Calculated properties

| Crystal | System | Method | Remark | Quadrupole coupling C_Q of ⁷¹Ga [MHz] |
|---|---|---|---|---|
| amorphous 1:2:1 indium-gallium-zinc oxide | Ga atom (bonded to 5 O; 2.72 Å from the defect) at an O vacancy holding two H (charge +2; as one H on metal and a hydroxyl; the missing O was bonded to 1 In, 2 Ga and 1 Zn; nearest metals Zn at 1.8 Å, In at 2.0 Å, Ga at 2.4 Å, Ga at 2.8 Å and Ga at 3.2 Å) | HSE06 on r2SCAN geometries | such values missed their lab check; a learned potential made the glass; includes a lasting rearrangement of the glass | 16.4 |